Simulation summary

Within r²SCAN, triclinic Nb6 Ta2 W1 (P-1) is found to have an imaginary part of the dielectric constant due to interband transitions at 0.5 eV of 65, an imaginary part of the dielectric constant due to interband transitions at 0.75 eV of 19, an imaginary part of the dielectric constant due to interband transitions at 1 eV of 11, an imaginary part of the dielectric constant due to interband transitions at 1.25 eV of 11, an imaginary part of the dielectric constant due to interband transitions at 1.5 eV of 12 and an imaginary part of the dielectric constant due to interband transitions at 2 eV of 17.
Within HSE, tetragonal Mg3 Si2 (P43212) is found to have a calculated electronic band gap of 0.00 eV.
Within r²SCAN, tetragonal Ga1 In2 Ir1 (I41/amd) is found to have an energy above the convex hull of 83 meV per atom, a cohesive energy Ec of 3.94 eV per atom, a D_calc of 6.79 g cm⁻³ and a formation energy per atom including spin-orbit coupling of -0.244 eV per atom.
Within r²SCAN, Sc2Ni6B (R-3m) is found to have a number of electrons in occupied 3d states per Sc atom of 1.9, a DOS-weighted average of E − EF over occupied Sc 3d states of -3.08 eV, a number of electrons in occupied 3d states per Ni atom of 8.9, a DOS-weighted average of E − EF over occupied Ni 3d states of -2.48 eV, a number of electrons in occupied 2p states per B atom of 2.9 and a DOS-weighted average of E − EF over occupied B 2p states of -4.83 eV.
monoclinic C2H9GaN2 (Cc) was studied in r²SCAN+rVV10, where its electron effective mass along a direction 6° from [001] equals 1.0 m₀, its me* at 6° from the (100) plane normal equals 2.3 m₀ and its b-axis electron effective mass equals 8.0 m₀.
rhombohedral cadmium iodide (R-3m) was studied in r²SCAN+rVV10, where its calculated electronic band gap equals 2.72 eV. In the lab, CdI2 (phase not stated) shows a band gap of 3.1 eV (bulk).
Within r²SCAN+rVV10, hexagonal mercury selenide (P63/m) is found to have a number of electrons in occupied 5d states per Hg atom of 9.9, a DOS-weighted average of E − EF over occupied Hg 5d states of -6.91 eV, a number of electrons in occupied 4p states per Se atom of 4.9 and a DOS-weighted average of E − EF over occupied Se 4p states of -2.66 eV.
scheelite lanthanum niobate was studied in r²SCAN shifted to the HSE06 gap, where its refractive index for 589 nm light polarised normal to the c axis equals 2.12 and its refractive index nc at 589 nm equals 2.06. Experimentally, LaNbO4 (C2/c) has a refractive index of 2.105 (at 589 nm, middle principal value). Experimentally, LaNbO4 (fergusonite, C2/c) has a refractive index of 2.187 (single crystal, greatest principal value).
orthorhombic Ge1 Ni1 Zr1 (Pnma) was studied in r²SCAN, where its electric field gradient Vzz at Zr equals -3.85 ×10²¹ V/m², its zirconium electric field gradient (EFG) asymmetry parameter equals 0.13, its size of the Zr NMR quadrupolar coupling CQ equals 16.4 MHz, its maximum zirconium nuclear quadrupole resonance (NQR) frequency equals 4.90 MHz, its electric field gradient Vzz at Ni equals 1.96 ×10²¹ V/m² and its nickel electric field gradient (EFG) asymmetry parameter equals 0.95.
Within r²SCAN+U, NaV3O6 (P-1) is found to have a valence-band effective DOS at 300 K of 3.3e+20 cm⁻³, an energy offset ΔE to the next same-spin valence band of 0.00 eV and an energy distance to the opposite-spin VBM of 2.22 eV.
tetragonal As1 Ge1 Hf1 (P4/nmm) was studied in r²SCAN, where its resistivity × MFP, worst axis equals 46.1 ×10⁻¹⁶ Ω m².
Within r²SCAN, hexagonal As7 Ni12 Sc2 (P-6) is found to have a scandium 3d density of states at the Fermi energy per eV per scandium atom of 0.68, a nickel 3d density of states at the Fermi energy per eV per nickel atom of 0.65, an arsenic 4s density of states at the Fermi energy per eV per arsenic atom of 0.026 and an arsenic 4p density of states at the Fermi energy per eV per arsenic atom of 0.32.